DFT results

* InGaZnO4 (amorphous, quench rate = 3 K/ps), O atom (neighbours Ga at 1.84 Å (which has 4 O), Zn at 1.99 Å (4 O), Zn at 2.05 Å (4 O), Zn at 2.10 Å (4 O)), defect-free, melt-quenched sample 3: r2SCAN ΔSCF (remark: not checked against measurements; a learned potential made the glass) ΔEB(O 1s) with respect to the pristine-film O average 0.35 eV